Computed values

formula & space group & system & theory & remark & result \\
\hline
B$_{2}$NP & Pmn2$_{1}$, No. 31 & +1.8% [100]/[010] shear strain & r²SCAN & - & energy relative to the unstrained structure 1.858 meV per atom; τ 3.816 GPa \\
CrVO4-type InO$_{4}$V & - & +2.25% [010]/[001] shear strain & BLYP & - & energy relative to the unstrained structure 1.331 meV per atom; τ 0.872 GPa \\
I$_{2}$OSr$_{2}$ & Ibam, No. 72 & biaxially strained by +2% in the (100) plane & r2SCAN+D4 & - & energy relative to the unstrained structure 3.193 meV per atom; mean biaxial stress (tension positive) 0.801 GPa \\
MgHgZnSe3 & P3m1 & -3% biaxial strain in the (11-20) plane, other dimensions held & r2SCAN+D4 & - & energy relative to the unstrained structure 19.07 meV per atom; mean biaxial stress (tension positive) -4.142 GPa \\
TiCoGe & P-62m & +3.6% biaxial strain in the (0001) plane & BEEF-vdW & doubtful & energy relative to the unstrained structure 15.23 meV per atom \\
Rb3KI4 & Cmmm & -1% biaxial strain in the (001) plane & MACE-MPA-0 (machine-learned potential) & - & energy relative to the unstrained structure 0.519 meV per atom; mean biaxial stress (tension positive) -0.167 GPa \\
GeHgIn$_{2}$Sr & I4mm, No. 107 & biaxially strained by -0.8% in the (110) plane & mBEEF & - & energy relative to the unstrained structure 0.872 meV per atom; mean biaxial stress (tension positive) -0.501 GPa \\
Zn4S3Te & R3m & -4.5% uniaxial strain along [0001], other dimensions held & r²SCAN & - & energy relative to the unstrained structure 18.72 meV per atom; σ$_{uniaxial}$ (tensile > 0) -6.260 GPa \\
Mg2SeTe & R3m & -3.6% biaxial strain in the (0001) plane, other dimensions held & PBEsol & - & energy relative to the unstrained structure 24.28 meV per atom; mean biaxial stress (tension positive) -3.896 GPa \\
2H-MoTe$_{2}$ & P6$_{3}$/mmc, No. 194 & uniaxial strain ε = -0.5% along [11$\bar{2}$0] & rev-vdW-DF2 & - & energy relative to the unstrained structure 0.253 meV per atom; σ$_{uniaxial}$ (tensile > 0) -0.577 GPa \\
YScIn2N4 & R-3m & +1.6% uniaxial strain along [0001], other dimensions held & MACE-MPA-0 (machine-learned potential) & - & energy relative to the unstrained structure 2.209 meV per atom; σ$_{uniaxial}$ (tensile > 0) 3.441 GPa \\
wurtzite GeSi & - & +3.6% [11$\bar{2}$0]/[0001] shear strain & rSCAN & - & energy relative to the unstrained structure 4.354 meV per atom; τ 1.812 GPa \\
Al$_{2}$As$_{2}$GaP & I$\bar{4}$m2, No. 119 & uniaxial strain ε = +2% along [001] & GFN1-xTB (tight binding) & - & energy relative to the unstrained structure 1.604 meV per atom; σ$_{uniaxial}$ (tensile > 0) 1.194 GPa \\
B$_{3}$N$_{2}$P & I$\bar{4}$m2, No. 119 & uniaxial strain ε = +1.5% along [100] & GFN1-xTB (tight binding) & - & energy relative to the unstrained structure 3.055 meV per atom; σ$_{uniaxial}$ (tensile > 0) 8.252 GPa \\
CdHgMg$_{2}$Se$_{4}$ & Pm, No. 6 & biaxially strained by +0.5% in the (100) plane & PBEsol & - & energy relative to the unstrained structure 0.251 meV per atom; mean biaxial stress (tension positive) 0.285 GPa \\
NaAcSbH & P-6m2 & +2% uniaxial strain along [0001], other dimensions held & r²SCAN & - & energy relative to the unstrained structure 2.532 meV per atom; σ$_{uniaxial}$ (tensile > 0) 1.676 GPa \\
NbSbZr & I4/mmm, No. 139 & biaxially strained by +2% in the (100) plane & PET-MAD-S 1.6 (machine-learned potential) & - & energy relative to the unstrained structure 3.324 meV per atom; mean biaxial stress (tension positive) 1.353 GPa \\
CaMg$_{5}$Se$_{6}$ & C2/m, No. 12 & biaxially strained by -0.5% in the (100) plane & r²SCAN & - & energy relative to the unstrained structure 0.453 meV per atom; mean biaxial stress (tension positive) -0.685 GPa \\
orthorhombic LaO$_{3}$Sc & Pnma, No. 62 & uniaxial strain ε = -1.2% along [010] & PBEsol & - & energy relative to the unstrained structure 1.235 meV per atom; σ$_{uniaxial}$ (tensile > 0) -2.552 GPa \\
Ruddlesden–Popper O$_{7}$Sr$_{3}$Ti$_{2}$ & - & +1.5% [100]/[001] shear strain & r²SCAN & - & energy relative to the unstrained structure 0.753 meV per atom; τ 1.245 GPa \\
zinc-blende BN & - & biaxially strained by -0.5% in the (111) plane & r²SCAN & - & energy relative to the unstrained structure 1.151 meV per atom; mean biaxial stress (tension positive) -5.551 GPa \\
wurtzite BP & P6$_{3}$mc, No. 186 & uniaxial strain ε = +1% along [11$\bar{2}$0] & GFN1-xTB (tight binding) & - & energy relative to the unstrained structure 1.248 meV per atom; σ$_{uniaxial}$ (tensile > 0) 3.324 GPa \\
F$_{2}$HNa$_{3}$ & Immm, No. 71 & uniaxial strain ε = +0.8% along [001] & LDA & - & energy relative to the unstrained structure 0.094 meV per atom; σ$_{uniaxial}$ (tensile > 0) 0.568 GPa \\
AsNbP & C2/m, No. 12 & +2.4% [001]/[010] shear strain & AM05 & - & energy relative to the unstrained structure 3.288 meV per atom; τ 2.626 GPa \\
Al$_{2}$MgO$_{4}$ & Cmcm, No. 63 & uniaxial strain ε = +2.25% along [100] & PBEsol & - & energy relative to the unstrained structure 5.891 meV per atom; σ$_{uniaxial}$ (tensile > 0) 9.568 GPa \\
tetragonal S$_{2}$Si & - & +1.6% (110) biaxial strain, out-of-plane dimension fixed & SOGGA11 & - & energy relative to the unstrained structure 1.936 meV per atom; mean biaxial stress (tension positive) 0.992 GPa \\
monoclinic Bi$_{2}$O$_{3}$ & - & +1.6% (001) biaxial strain, out-of-plane dimension fixed & r²SCAN & - & energy relative to the unstrained structure 3.192 meV per atom; mean biaxial stress (tension positive) 1.797 GPa \\
AuBiCa$_{2}$ & Fm$\bar{3}$m, No. 225 & biaxially strained by -2.25% in the (001) plane & LDA & - & energy relative to the unstrained structure 9.486 meV per atom; mean biaxial stress (tension positive) -2.601 GPa \\
CaMgO$_{2}$ & R$\bar{3}$m, No. 166 & biaxially strained by -2.4% in the (0001) plane & SevenNet-l3i5 (machine-learned potential) & - & energy relative to the unstrained structure 11.13 meV per atom; mean biaxial stress (tension positive) -6.525 GPa \\
kesterite Cu$_{2}$S$_{4}$SnZn & - & biaxially strained by -2.4% in the (001) plane & PET-OMat-S (machine-learned potential) & - & energy relative to the unstrained structure 5.817 meV per atom; mean biaxial stress (tension positive) -1.934 GPa \\
GaAlP2 & P-4m2 & +1.5% uniaxial strain along [100] & PET-OMat-S (machine-learned potential) & - & energy relative to the unstrained structure 1.785 meV per atom; σ$_{uniaxial}$ (tensile > 0) 1.816 GPa \\
Sc2InAlN4 & C2/m & -0.8% uniaxial strain along [100] & BEEF-vdW & - & energy relative to the unstrained structure 0.808 meV per atom; σ$_{uniaxial}$ (tensile > 0) -2.736 GPa \\